First-principles data

crystal  space group  case  theory  remark  result
alpha-Al2O3  R-3c  Pt on Al's site, charge +2, spin 1/2, about C1 symmetry, nucleus: Al with 6 O at 1.84 to 1.97 Å, 3.35 Å from the atom with the most spin  r²SCAN on HSE06 geometries  -  ²⁷Al nuclear quadrupole coupling constant (NQCC) -1.71 MHz; local spin population from Voronoi analysis -0.003 electrons
Si (silicon)  -  Cu interstitial, charge 0, spin 1/2, about Td symmetry, nucleus: Cu with 10 Si at 2.42 to 2.76 Å, part of the defect and with the most spin  PBEsol on HSE06 geometries  probably depends on the cell's size  local spin population from Voronoi analysis 0.092 electrons